Calculated properties

Task: estimate the mTASK result for the P_O defect in Br₂OSr₂ (Ibam) (substitution level 1/6) (remark: doubtful: differences from other cells or methods may come from unequal k-meshes, smearings or other settings).
Answer: highest spin moment of any atom 0.355 μ_B

Task: estimate the r2SCAN+D3(BJ) result for a neutral W vacancy (site 1 of 3) in W3MoC2 (P2/m) (36-atom cell, from the pure elements).
Answer: E_form 2.28 eV

Q: What does PBE0 give for Sn5Pb3S2Se2Te4 (I4mm) (remark: doubtful: it includes the strain energy of another functional's geometry)?
A: The energy relative to the composition-weighted average of Pb₄SSeTe₂ and Sn₄SSeTe₂ in their P4mm forms is -3.434 meV/atom.

Task: estimate the HSE06 result for SbScTe(010) (Pnma) (film thickness 8.1 Å) (remark: doubtful: it includes the strain energy of another functional's geometry).
Answer: surface energy γ 0.72 J/m2

Q: What does AM05 give for the Nb_Pt defect in B20 AlPt (substitution level 1/16) (remark: doubtful: it includes the strain energy of another functional's geometry)?
A: The substitution energy is 3.06 eV.

Task: estimate the PBEsol result for a neutral Al-on-Ga antisite in a sheet of GaAlSe3 (30-atom cell) (remark: doubtful).
Answer: electron affinity χ 4.47 eV

Task: estimate the r2SCAN result for Al₃PtTa₂(10-10) (P6₃/mmc) (film thickness 13.4 Å).
Answer: surface energy γ 2.16 J/m2

Task: estimate the r2SCAN result for GaTaV (Imma).
Answer: volume 15.1 Å³/atom

Task: estimate the GAM result for AgHf₃Pd₁₂ (P4/mmm).
Answer: average DOS within approximately ±0.4 eV of the Fermi level 0.409 states/eV per atom

Q: What does r2SCAN give for the Ga_Ge defect in AgGeMg₂Te₄ (I-42m) (substitution level 1/5)?
A: The cell parameter a is 6.495 Å, the lattice constant c is 12.56 Å, the mean distance between the dopant and its 4 nearest neighbours is 2.646 Å and the per-atom volume change ΔV/V0 is -0.626 %.

Task: estimate the BEEF-vdW result for InSe₃Y(010) (P2₁/m) (film thickness 8.3 Å).
Answer: ionisation energy 6.01 eV

Q: What does HISS give for Au₇In₆Sb₂ (P-3m1)?
A: The calculated band gap Eg is 0.00 eV.

Task: estimate the r2SCAN result for CuPdSn (P4/nmm).
Answer: optical reflectivity at a wavelength of 589 nm 71.97 %, refractive index n (λ = 589 nm) 0.961, 589 nm extinction coefficient 3.141 and 193 nm extinction coefficient 1.841

Task: estimate the BLYP result for the (110) surface of MnFe2Ni3 (Amm2) (6.1 Å film).
Answer: average DOS within approximately ±0.2 eV of the Fermi level 1.051 states/eV per atom, spin polarisation in the vicinity of the Fermi level -46.13 % and highest spin moment of any atom 3.642 μ_B

Task: estimate the PBEsol+DMFT result for a (110) film of CrTi2Te4 (about 7 Å thick (on the ordered crystal's own axes), with Se for the outermost Te).
Answer: largest long-lived d-shell local moment in the paramagnetic state 4.108 μ_B and instantaneous d-shell moment (maximum over sites) 4.222 μ_B

Task: estimate the r2SCAN result for MoV₁₁(001) (Immm) (film thickness 19.0 Å).
Answer: mean nearest-neighbour (NN) spacing 2.532 Å, film thickness t from the outermost nuclear positions 16.91 Å and shortest interatomic distance d_min 2.467 Å

Q: What does r2SCAN+rVV10 give for vanadium replacing Cd in wurtz-stannite Ag₂CdS₄Si (substitution level 1/4) (remark: doubtful: it includes the strain energy of another functional's geometry)?
A: The substitution energy is 0.15 eV.

Task: estimate the optB86b-vdW result for a thin (100)-oriented layer of molybdenum monoboride (MoB) (~8 Å thick, outermost Mo replaced by Fe).
Answer: work function Φ 4.73 eV

Q: What does r2SCAN+rVV10 give for the S_In⁰ defect in C₂InSSc₄ (P-6m2) (32-atom supercell, referenced to the pure elements)?
A: The E_form is -1.34 eV.

Q: What does SCAN give for Co₄Ga₂NbTa (P4/mmm)?
A: The net magnetic moment μ is 0.50 μB per atom.

Q: What does r2SCAN-L give for a neutral Hf vacancy (site 3 of 3) in Hf3TaS7Se (P3m1) (36-atom cell)?
A: The average DOS within approximately ±0.4 eV of the Fermi level is 0.315 states/eV per atom.

Q: What does DD-r2SCANH give for Ag substituting for Pt in Cs2PtH4 (P42/mnm) (1 in 4) (remark: doubtful)?
A: The calculated largest spacing between adjacent energy levels near the Fermi level is 2.606 eV.

Task: estimate the r2SCAN+rVV10 result for the Clᵢ⁰ defect in ClFeO₄W (P4/nmm) (28-atom supercell) (remark: not the ground state).
Answer: calculated largest spacing between adjacent energy levels near the Fermi level 1.063 eV and calculated energy gap between occupied and unoccupied states 0.021 eV

Q: What does r2SCAN+rVV10 give for BrClCo₂Te₂ (Pmm2)?
A: The formation energy is -0.43 eV atom⁻¹.